Simulation summary

A surface Hf atom (bonded to 6 O; 0.9 Å below the adsorbate-free surface's top heavy atom) beside reacted HCOOH (split into CHO2 (on Hf) and H (on O)) on bare (001) surface of monoclinic HfO$_2$ (at a coverage of 0.95/nm²) was studied in r2SCAN ΔSCF on r2SCAN+rVV10 geometries (remark: its lab check passed, but had no case like this; the surface is metastable, as it has a lower form; its calibration, in a metal, may not carry over; other products may be lower; less sure for a transition metal in a compound), where its Hf 4f7/2 core-level binding energy (CLBE, from the surface's pre-adsorption vacuum level, aligned to one measured peak) equals 22.14 eV.